| formula | space group | system | theory | remark | result | observed |
|---|---|---|---|---|---|---|
| zinc monoxide | P6$_{3}$mc | - | N12-SX | - | calculated smallest direct gap 2.546 eV | ZnO (wurtzite, P63mc): band gap = 3.2 eV |
| VLiBeO$_{4}$ | I$\bar{4}$ | - | PBEsol | doubtful | hole mass (harmonic mean over directions) 5.708 m_e | - |
| Al2AsSb | P3m1 | -2.4% biaxial strain in the (10-10) plane | PBEsol | - | lowest optical phonon at the zone centre (negative if imaginary) 41.14 cm⁻¹; mean lattice thermal conductivity at 300 K 21.67 W/(m K); lattice thermal conductivity across the c axis at 300 K 24.82 W/(m K); mean lattice thermal conductivity at 300 K with a single isotope of each element 21.90 W/(m K) | - |
| SnGe7 | Pmm2 | - | r2SCAN | - | density of states within about 0.2 eV of the Fermi level 0.016 states/eV per atom | - |
| ordered W$_{0.75}$Mo$_{0.25}$O$_{2}$ | Pmm2 | - | HLE17 | - | hole mass (harmonic mean over directions) 0.565 m_e | - |
| AlGa$_{4}$InSb$_{6}$ | P3m1 | -4.5% uniaxial strain along [11-20], other dimensions held | HSE06 | - | calculated band gap 0.5 eV | - |
| Ir$_{2}$CaBaGe$_{6}$ | Amm2 | at 3 GPa | r2SCAN | without LO-TO splitting | top optical phonon 258 cm⁻¹ | - |
| Cu$_{3}$SrBaO$_{5}$ | Amm2 | - | PBEsol | - | bulk modulus 108 GPa | - |
| ordered MgS$_{0.5}$Se$_{0.5}$ | R$\bar{3}$m | - | TASK | - | calculated band gap 4.3 eV | - |
| Ti$_{2}$LaCaO$_{6}$ | R32 | - | MS-PBEl | - | density of states within about 0.2 eV of the Fermi level 0.311 states/eV per atom | - |
| Zn$_{4}$Cd$_{2}$MgO$_{7}$ | Cm | - | PBEsol | - | calculated band gap 0.6 eV | - |
| Ge$_{6}$SiC | R3m | -1% uniaxial strain along [0001] | r2SCAN+rVV10 | - | volume 19 Å³ per atom | - |
| ordered InSe$_{0.5}$S$_{0.5}$ | P2/m | - | r2SCAN | - | energy of formation -0.7 eV per atom | - |
| Sr2AgAl | Amm2 | - | r2SCAN | - | electron-phonon coupling constant λ 0.442; electrons' mean free path at 300 K 5.434 nm | - |
| KPSSe$_{2}$ | Immm | - | PET-OMAD-S (machine-learned potential) | - | energy of formation -0.5 eV per atom | - |
| AuPdIn2 | Pm | - | HSE06 | - | calculated band gap 0.0 eV | - |
| Ni$_{5}$Nb | F$\bar{4}$3m | at 6 GPa | HSE06 | - | density of states within about 0.2 eV of the Fermi level 0.428 states/eV per atom | - |
| ZrHf$_{2}$CN$_{2}$ | I4/mmm | - | r2SCAN-L | - | density of states within about 0.2 eV of the Fermi level 0.238 states/eV per atom | - |
| Zn$_{2}$Au$_{8}$ScHf | P$\bar{1}$ | - | PBEsol | - | density of states within about 0.4 eV of the Fermi level 0.337 states/eV per atom; shear modulus (Hill average) 40.05 GPa; Young's modulus (Hill average) 110.3 GPa; highest zone-centre vibration of the computed cell 235.2 cm⁻¹; energy of mixing from HfAu4Zn and ScAu4Zn in the C2/m structure -3.293 meV/atom; Poisson's ratio (Hill average) 0.377 | - |
| WLiRbO$_{4}$ | I$\bar{4}$ | -3.6% uniaxial strain along [001] | HSE06+BSE | - | binding energy of the lowest direct exciton 2.730 eV; energy of the lowest bright exciton 4.041 eV; refractive index at 589 nm with excitons 1.703 | - |
| TiVSiC$_{3}$ | P3m1 | - | MACE-MPA-0 (machine-learned potential) | - | elastic constant C44 28.29 GPa; Poisson's ratio (Hill average) 0.347 | - |
| Hg$_{2}$Cd$_{4}$Se$_{2}$TeS$_{3}$ | C2 | - | HSE06 | - | volume 28 Å³ per atom | - |
| ordered Ge$_{0.8}$Si$_{0.2}$ | I4/mmm | - | HISS | - | volume 19 Å³ per atom | - |
| RbAgH2I4 | I222 | - | r2SCAN | - | lowest optical phonon at the zone centre (negative if imaginary) 20.45 cm⁻¹; mean electronic relative permittivity 3.717; long-wavelength refractive index (mean over directions) 1.928 | - |